First-principles data

Within optB86b-vdW, the (001) GeSi2 surface (C2/m) (10.1 Å film, hydrogen-capped) is found to have a calculated Eg^dir of 1.440 eV.
An ultrathin sheet of YBi2SbS6 (Cm) (2 layers) was studied in vdW-DF-cx (remark: doubtful), where its electron affinity (EA) equals 5.0 eV.
Within PET-OMat-S (machine-learned potential), a neutral Mo vacancy defect (VMo) in MoAl5 (P-1) (36-atom cell, Mo-rich) is found to have a formation enthalpy of 3.0 eV.
Cl substituting for B in AlB2-type HfB2 (P6/mmm) (1 in 16) was studied in GGA-PBEsol, where its N(E) within ~0.4 eV of EF equals 0.261 states/eV per atom.
Within PET-OMat-S (machine-learned potential), CdSnAsP (Cc) is found to have an average volume per atom of 28 Å³ per atom.
CrPtTe2 (P-3m1) was studied in PET-OMat-S (machine-learned potential), where its single-crystal elastic constant C44 equals 10.02 GPa, its Poisson's ratio from the Hill-averaged bulk and shear moduli equals 0.415, its longitudinal wave speed cL in a polycrystal equals 3.199 km s⁻¹, its transverse wave speed cT in a polycrystalline solid equals 1.222 km s⁻¹ and its Debye temperature from elastic wave velocities equals 147.5 K.
the (11-20) Al2PAs surface (R3m) (7.9 Å film) was studied in SevenNet-0 (machine-learned potential), where its surface formation energy equals 0.7 J m⁻².
Within LDA, an ultrathin sheet of AlSe (C2/m) (1 layer) is found to have an electron affinity (EA) of 3.8 eV.